Simulation summary

When a (1 0 0)-oriented surface of orthorhombic ScCoGa (Pnma, no. 62) is calculated with r²SCAN, the γ$_{surf}$ is 1.53 J m-2.
When monoclinic Na$_5$TaWSe$_8$ (C2, no. 5) is calculated with r²SCAN+rVV10, the magnetic moment is 0.00 Bohr magnetons per atom.